r²SCAN on HSE06 geometries gives the V_Sn defect in rutile SnO2 (charge -3, spin 1/2, about C1 symmetry, nucleus: Sn with 6 O at 1.94 to 2.10 Å, 4.74 Å from the atom with the most spin) (remark: the isotropic part lacks core polarization) an a_iso(¹¹⁹Sn) of 22.5 MHz and an axial component b of the tin-119 hyperfine tensor (A∥ = A_iso + 2b) of -1.83 MHz.